We ran HSE06 on an N dangling bond (backed by three Ga) with S in place of the N near the interface of HfO2 on GaN(0001) (1.2 Å into the GaN from interface 2, the N face, (000-1), of GaN against HfO2) (remark: one site in one model; not checked against measurements) and found that its passivation reaction energy (negative if exothermic) exchanging atoms with orthorhombic S8 and N2 molecules (Fermi level at mid-gap of GaN) is -1.04 eV.

When Zn2SnO4 (P4122) with W on 3.12% of the Zn sites (7.7×10²⁰ cm⁻³) (periodic array of neutral dopants, site beside 6 O, at the undoped r2SCAN lattice, site symmetry 2, no spin-orbit coupling) is calculated with r2SCAN (remark: not checked against measurements), the v_doped/v_undoped (band velocity at the Fermi surface, supercell folding corrected) is 0.97, the spectral weight of the unfolded band at the Fermi surface is 97 %, the proportion of the band's wavefunction weight on W sites at E = E_F is 2.2 % and the projected weight of the undoped band on the atom to be replaced, at the Fermi surface is 0.6 %.

We ran r2SCAN ΔSCF on r2SCAN+rVV10 geometries on a C atom (in C13H17HfO; bonded to H, 2 C and Hf, and to Ru of the surface; one of 2 alike) of reacted Hf(MeCp)2Me(OMe) (split into C13H17HfO (on Ru) and CH3 (on Ru)) on clean Ru(0001) surface (coverage 0.63 per nm²) (remark: not checked against measurements; other products may be lower) and found that its core-level C 1s binding-energy shift (relative to C bonded to H, 2 C and Hf in gaseous Hf(MeCp)2Me(OMe), a mean over 4 such atoms, after adding the adsorbate-free surface's work function) is -0.24 eV, its initial-state part of the C 1s shift (relative to C bonded to H, 2 C and Hf in gaseous Hf(MeCp)2Me(OMe), a mean over 4 such atoms, after adding the adsorbate-free surface's work function) is 2.10 eV and its final-state (screening) part of the C 1s shift (relative to C bonded to H, 2 C and Hf in gaseous Hf(MeCp)2Me(OMe), a mean over 4 such atoms, after adding the adsorbate-free surface's work function) is -2.34 eV.

When Al on Si's site next to C on Si's site in 4H-SiC (P63mc) (in its lowest form at each charge) is calculated with HSE06 (remark: not checked against measurements), the Fermi level above E_V at which the stable charge state changes between 0 and -1, for a hydrostatic volume change of -1.5% is 0.441 eV, the Fermi level above E_V at which the stable charge state changes between 0 and -1, for a hydrostatic volume change of +1.5% is 0.442 eV, the ε(0/-1) − E_VBM at -2% biaxial (001) strain is 0.415 eV, the ε(0/-1) − E_VBM at +2% biaxial (001) strain is 0.336 eV, the ε(0/-1) − E_VBM for the lowest-energy orientation under [100] uniaxial stress at -1% strain is 0.413 eV and the ε(0/-1) − E_VBM for the lowest-energy orientation under [100] uniaxial stress at +1% strain is 0.403 eV.